DFT results

According to r2SCAN meta-GGA, MnFeCo2 (F-43m) has a formation enthalpy of -0.02 eV atom⁻¹.
At the rev-vdW-DF2 level, PbLuAgS3 (Cmcm) shows a formation enthalpy of -1.05 eV atom⁻¹.
According to DFT (PBE), Na2MgSiO4 (Pc) has a formation enthalpy of -2.45 eV atom⁻¹.
According to r2SCAN meta-GGA, CaBe2As2 (P-3m1) has a formation enthalpy of -0.76 eV atom⁻¹.